When PtGeTe (P2<sub>1</sub>3) is calculated with r²SCAN+rVV10, the formation energy is -0.5 eV per atom.
When KPrS<sub>2</sub> (R-3m) is calculated with r²SCAN+rVV10, the formation energy is -2.1 eV per atom.
We ran r²SCAN on MgSc<sub>2</sub>AlZr<sub>2</sub>N<sub>6</sub> (C2/m) and found that its formation energy is -1.8 eV per atom.
When BaSr<sub>3</sub>Al<sub>2</sub>Ir<sub>2</sub>SbAsO<sub>6</sub> (P4mm) is calculated with r²SCAN, the formation energy is -2.3 eV per atom.
We ran r²SCAN on Cs5TlSc2(BO3)4 (P-3m1) and found that its formation energy is -2.5 eV per atom.
When ordered HgAs<sub>0.75</sub>P<sub>1.25</sub> (P1) is calculated with r²SCAN+rVV10, the formation energy is 0.0 eV per atom.
We ran r²SCAN+rVV10 on K<sub>2</sub>Hg<sub>2</sub>CdS<sub>4</sub> (Pbcn) and found that its formation energy is -0.8 eV per atom.
We ran HSE on CaCd(CN<sub>2</sub>)<sub>2</sub> (R-3m) and found that its formation energy is -0.4 eV per atom.